Simulation summary

isolated neutral Ag–Re atom pair, lowest electronic state found, classical scattering by the repulsive part of the potential, Ag striking Re at rest, by laboratory energy by scalar-relativistic r2SCAN (remark: not checked against measurements) => nuclear stopping cross-section ε_n at an incident energy of 158 eV 380 eV Å², nuclear stopping cross-section ε_n at an incident energy of 474 eV 748 eV Å², nuclear stopping cross-section ε_n at an incident energy of 1579 eV 1470 eV Å², nuclear stopping cross-section ε_n at an incident energy of 4738 eV 2510 eV Å²
an isolated pair of neutral Ca and Ba atoms, lowest electronic state found, classical scattering by the repulsive part of the potential, Ba striking Ca at rest, by laboratory energy by scalar-relativistic r2SCAN (remark: not checked against measurements; the basis may hold a barely bound electron too tightly) => nuclear stopping cross-section ε_n at an incident energy of 4426 eV 2290 eV Å², nuclear stopping cross-section ε_n at an incident energy of 13279 eV 3440 eV Å²
isolated neutral Fe–Ru atom pair, lowest electronic state found, classical scattering by the repulsive part of the potential, Fe striking Ru at rest, by laboratory energy by scalar-relativistic r2SCAN (remark: not checked against measurements) => nuclear stopping cross-section ε_n at an incident energy of 155 eV 256 eV Å², nuclear stopping cross-section ε_n at an incident energy of 466 eV 503 eV Å², nuclear stopping cross-section ε_n at an incident energy of 1553 eV 968 eV Å², nuclear stopping cross-section ε_n at an incident energy of 4658 eV 1560 eV Å²
an isolated pair of neutral Ar and Tc atoms, lowest electronic state found, classical scattering by the repulsive part of the potential, Tc striking Ar at rest, by laboratory energy by scalar-relativistic r2SCAN (remark: not checked against measurements) => nuclear stopping cross-section ε_n at an incident energy of 345 eV 563 eV Å², nuclear stopping cross-section ε_n at an incident energy of 1035 eV 1030 eV Å², nuclear stopping cross-section ε_n at an incident energy of 3451 eV 1800 eV Å², nuclear stopping cross-section ε_n at an incident energy of 10353 eV 2610 eV Å²
isolated neutral As–Lu atom pair, lowest electronic state found, classical scattering by the repulsive part of the potential, As striking Lu at rest, by laboratory energy by scalar-relativistic r2SCAN (remark: not checked against measurements) => nuclear stopping cross-section ε_n at an incident energy of 143 eV 278 eV Å², nuclear stopping cross-section ε_n at an incident energy of 428 eV 532 eV Å², nuclear stopping cross-section ε_n at an incident energy of 1428 eV 1000 eV Å², nuclear stopping cross-section ε_n at an incident energy of 4285 eV 1680 eV Å²
isolated neutral K–As atom pair, lowest electronic state found, classical scattering by the repulsive part of the potential, K striking As at rest, by laboratory energy by scalar-relativistic r2SCAN (remark: not checked against measurements) => nuclear stopping cross-section ε_n at an incident energy of 152 eV 267 eV Å², nuclear stopping cross-section ε_n at an incident energy of 457 eV 468 eV Å², nuclear stopping cross-section ε_n at an incident energy of 1522 eV 759 eV Å², nuclear stopping cross-section ε_n at an incident energy of 4566 eV 1120 eV Å²
an isolated pair of neutral S and Tc atoms, lowest electronic state found, classical scattering by the repulsive part of the potential, Tc striking S at rest, by laboratory energy by scalar-relativistic r2SCAN (remark: not checked against measurements) => nuclear stopping cross-section ε_n at an incident energy of 405 eV 561 eV Å², nuclear stopping cross-section ε_n at an incident energy of 1216 eV 1050 eV Å², nuclear stopping cross-section ε_n at an incident energy of 4054 eV 1790 eV Å², nuclear stopping cross-section ε_n at an incident energy of 12162 eV 2600 eV Å²
isolated neutral P–Ba atom pair, lowest electronic state found, classical scattering by the repulsive part of the potential, P striking Ba at rest, by laboratory energy by scalar-relativistic r2SCAN (remark: not checked against measurements) => nuclear stopping cross-section ε_n at an incident energy of 123 eV 173 eV Å², nuclear stopping cross-section ε_n at an incident energy of 368 eV 303 eV Å², nuclear stopping cross-section ε_n at an incident energy of 1226 eV 490 eV Å², nuclear stopping cross-section ε_n at an incident energy of 3677 eV 700 eV Å²
an isolated pair of neutral Mg and Sb atoms, lowest electronic state found, classical scattering by the repulsive part of the potential, Mg striking Sb at rest, by laboratory energy by scalar-relativistic r2SCAN (remark: not checked against measurements; the basis may hold a barely bound electron too tightly) => nuclear stopping cross-section ε_n at an incident energy of 3599 eV 536 eV Å²
isolated neutral Al–Tc atom pair, lowest electronic state found, classical scattering by the repulsive part of the potential, Tc striking Al at rest, by laboratory energy by scalar-relativistic r2SCAN (remark: not checked against measurements) => nuclear stopping cross-section ε_n at an incident energy of 463 eV 573 eV Å², nuclear stopping cross-section ε_n at an incident energy of 1389 eV 1020 eV Å², nuclear stopping cross-section ε_n at an incident energy of 4629 eV 1660 eV Å², nuclear stopping cross-section ε_n at an incident energy of 13886 eV 2390 eV Å²
an isolated pair of neutral H and Ge atoms, lowest electronic state found, classical scattering by the repulsive part of the potential, H striking Ge at rest, by laboratory energy by scalar-relativistic r2SCAN (remark: not checked against measurements) => nuclear stopping cross-section ε_n at an incident energy of 101 eV 2.31 eV Å², nuclear stopping cross-section ε_n at an incident energy of 304 eV 3.03 eV Å², nuclear stopping cross-section ε_n at an incident energy of 1014 eV 3.62 eV Å², nuclear stopping cross-section ε_n at an incident energy of 3042 eV 3.40 eV Å²
an isolated pair of neutral Cl and La atoms, lowest electronic state found, classical scattering by the repulsive part of the potential, La striking Cl at rest, by laboratory energy by scalar-relativistic r2SCAN (remark: not checked against measurements) => nuclear stopping cross-section ε_n at an incident energy of 492 eV 752 eV Å², nuclear stopping cross-section ε_n at an incident energy of 1476 eV 1350 eV Å², nuclear stopping cross-section ε_n at an incident energy of 4918 eV 2220 eV Å², nuclear stopping cross-section ε_n at an incident energy of 14755 eV 3250 eV Å²